formula & symmetry & case & functional & result \\
\hline
VZrSi & P4/nmm & in the NbVSi lattice & WC & N(E) within ~0.2 eV of E_F 0.445 states/eV per atom \\
Si3C & P-4m2 & - & vdW-DF3-opt2 & N(E) within ~0.2 eV of E_F 0.121 states/eV per atom \\
B2 titanium monoaluminide & Pm-3m & - & HSE06 & N(E) within ~0.2 eV of E_F 0.503 states/eV per atom; ⟨v_F⟩ 5.844 10⁵ m/s \\
Al5N2P2As & R3m & -3% strain applied along the [1-100] axis & r2SCAN & N(E) within ~0.2 eV of E_F 0.034 states/eV per atom; strain energy 6.445 meV atom⁻¹; longitudinal stress in uniaxial tension (+) or compression (−) -4.235 GPa \\
PbO2 & C2/m & +1% uniaxial strain along [010] & rev-vdW-DF2 & N(E) within ~0.2 eV of E_F 0.139 states/eV per atom \\
CuIrRuNb & Pmmm & - & r2SCAN & N(E) within ~0.2 eV of E_F 0.893 states/eV per atom; ⟨v_F⟩ 2.932 10⁵ m/s \\
AgCdScY & F-43m & - & PBEsol & N(E) within ~0.2 eV of E_F 1.012 states/eV per atom; ⟨v_F⟩ 3.286 10⁵ m/s; Voigt–Reuss–Hill shear modulus 25.53 GPa; Hill Young's modulus E_H 68.82 GPa; single-crystal elastic constant C11 94.63 GPa; single-crystal elastic constant C12 65.83 GPa \\
Rh2WMg & P4/mmm & +3% equibiaxial strain in (100) & LDA & N(E) within ~0.2 eV of E_F 0.684 states/eV per atom \\